First-principles data

compound, system, method, remark, quadrupole coupling C_Q of ¹¹⁵In [MHz]
InGaZnO4 in a low-density amorphous state at 5.53 g/cm³, "In atom (bonded to 5 O at 2.03 to 2.26 Å), quenched sample no. 7, free of defects", LAK on r²SCAN geometries, "such values missed their lab check, which had only other elements; a learned potential made the glass", -352